DFT results

Formula, Symmetry, Case, Method, Radial distance R of the 2 nearest Al atoms from Cu [Å], Spring constant along the Cu–Al axis for each of the 2 nearest Al atoms [eV/Å²]
α-Al2O3, R-3c, "interstitial Cu, charge +2, 1 unpaired electron", HSE06 hybrid DFT, 2.25, 9.7